Simulation summary

Calculations on the (100) surface of In2AlSb3 in I-4m2 (4.5 Å film) with GGA-PBEsol yield an electron affinity χ of 3.83 eV. Calculations on a 2D form of Sb₂Se₂Te (+1.5% in-plane biaxial strain) with HSE03 (remark: doubtful) yield an electron affinity χ of 4.54 eV. With GGA-PBE, we obtain for the (110) face of sphalerite-type cadmium(II) telluride (film 7.0 angstroms in thickness) an electron affinity χ of 3.56 eV. Experimentally, CdTe (cubic, F-43m) has an electron affinity of 4.28 eV. Calculations on the (112̄0) face of In₄GaP₅ in R3m (film 4.1 angstroms in thickness) with r²SCAN yield an electron affinity χ of 3.55 eV. With WC, we obtain for a 2D form of HfZrP₂I₂ an electron affinity χ of 4.35 eV. With PBEsol+U, we obtain for the (010) face of lithium metatitanate (Li₂TiO₃) in Immm (film 7.9 angstroms in thickness) an electron affinity χ of 2.52 eV. With r²SCAN, we obtain for the (112̄0) face of Ga₂Al₃PSb₄ in R3m (film 8.5 angstroms in thickness) an electron affinity χ of 4.04 eV. Calculations on the (010) surface of Si2GeC in Cm (3.4 Å film) with optB88-vdW yield an electron affinity χ of 3.97 eV. Calculations on the (001) face of Sc₂InN₃ in Immm (film 9.6 angstroms in thickness) with GGA-PBEsol yield an electron affinity χ of 3.09 eV. With PBE+D3(BJ), we obtain for a 2D form of rhombohedral tungsten(IV) sulfide (5-layer slab) (remark: doubtful) an electron affinity χ of 3.91 eV. Calculations on a 2D form of SnGeSe₄ in P2/m (1-layer) with LDA yield an electron affinity χ of 5.86 eV. Calculations on a sheet of Al8Te2Se3S3 in Cm (2 layers) with LDA (remark: doubtful) yield an electron affinity χ of 4.20 eV. With LDA, we obtain for a (110) surface slab of caesium chloride (CsCl) (thickness of about 14 Å, with substitution of the outermost Cl by I) an electron affinity χ of 1.55 eV. With GGA-PBE, we obtain for a 2D form of Hf₂ZrS₆ in R3̄ (1-layer) an electron affinity χ of 5.20 eV. With LDA, we obtain for a sheet of In3GaSe4 in Pm (2 layers) (remark: doubtful) an electron affinity χ of 4.82 eV. Calculations on the (110) face of chalcopyrite zinc germanium diarsenide in I4̄2d (film 4.1 angstroms in thickness) with GGA-PBE yield an electron affinity χ of 4.36 eV. Experiment gives ZnGeAs2 (chalcopyrite, I-42d) an electron affinity of 4.2 eV. With PBE+D3(BJ), we obtain for the (112̄0) face of CaCd₂P₂ in P3̄m1 (film 8.6 angstroms in thickness) an electron affinity χ of 3.61 eV. Calculations on a (001) surface slab of calcium molybdenum oxide (CaMoO₄) (thickness of about 8 Å, with substitution of the outermost O by S) with HSE06@PBE yield an electron affinity χ of 4.21 eV. With GGA-PBEsol, we obtain for the (112̄0) face of GaAlN₂ in P3m1 (film 7.9 angstroms in thickness) an electron affinity χ of 3.61 eV. Calculations on the (112̄0) face of Cd₂SeTe in P3m1 (film 9.1 angstroms in thickness) with PBE+D3 yield an electron affinity χ of 4.14 eV. Calculations on a 2D form of stannic sulfide (SnS₂) with r²SCAN yield an electron affinity χ of 5.25 eV. Calculations on the (112̄0) face of ScInGaN₃ in P3m1 (film 9.5 angstroms in thickness) with LDA yield an electron affinity χ of 4.68 eV. Calculations on the (0001) face of β-tritin tetranitride in P6₃/m (film 6.9 angstroms in thickness) with rev-vdW-DF2 yield an electron affinity χ of 5.71 eV. Calculations on the (110) face of TiSnS₄ in Imma (film 5.1 angstroms in thickness) with GGA-PBE yield an electron affinity χ of 5.17 eV.